Simulation summary

B3LYP predicts that Cs2F6NaTl in #225 (remark: without LO-TO splitting) has a highest-frequency Γ mode without LO–TO splitting of 442 cm⁻¹. GGA-PBEsol predicts that C2Ga2Mo3V in #156 has a ΔHf of -0.30 eV per atom. HSE gives Ba3La in #65 (in the unit cell of Ba3Sr) a lowest Γ-point phonon frequency excluding acoustic modes (imaginary reported as negative) of 16.92 cm⁻¹. GGA-PBEsol predicts that AgAsCu2Se4 in #31 has a ΔHf of -0.09 eV per atom.